Simulation summary

[PBEsol + Boltzmann transport with a constant relaxation time] Sr3Ge2N2 (P21/m), r2SCAN structure, axes b < a < c (remark: the same calculation in r2SCAN missed its lab check on Hall coefficients for a constant mean free path; so anisotropic that a polycrystal's value can lie far from the mean; numerically unsure, as it hardly conducts in one direction): orientation-averaged normal Hall coefficient at 295 K (low field, negative for n-type conduction) = 3.15 ×10⁻¹⁰ m³/C
[r²SCAN + spin-orbit coupling + Boltzmann transport with a constant mean free path] ZnNi2La2 (Immm), r2SCAN structure, axes a < b < c (remark: the same calculation in r2SCAN missed its lab check; a component's sign depends on the scattering that is assumed): normal Hall coefficient at 295 K (low field along a, negative for n-type conduction) = -3.49 ×10⁻¹⁰ m³/C, normal Hall coefficient at 295 K (low field along b, negative for n-type conduction) = 3.64 ×10⁻¹⁰ m³/C, ordinary Hall resistivity per unit field ρH/B at 295 K for weak B along c (negative for electron-like conduction) = 1.31 ×10⁻¹⁰ m³/C, orientation-averaged normal Hall coefficient at 295 K (low field, negative for n-type conduction) = 0.488 ×10⁻¹⁰ m³/C